* Sr3Ni2In3 (C2/m): r2SCAN Sr 4d contribution to N(E_F) in states per eV per Sr atom 0.29, Ni 3d contribution to N(E_F) in states per eV per Ni atom 0.47, In 5s contribution to N(E_F) in states per eV per In atom 0.042, In 5p contribution to N(E_F) in states per eV per In atom 0.52
* Ti2RhGe2 (C2/m): r2SCAN absorptive part of the interband relative permittivity at 0.5 eV 50, absorptive part of the interband relative permittivity at 0.75 eV 35, absorptive part of the interband relative permittivity at 1 eV 35, absorptive part of the interband relative permittivity at 1.25 eV 31, absorptive part of the interband relative permittivity at 1.5 eV 27, absorptive part of the interband relative permittivity at 2 eV 21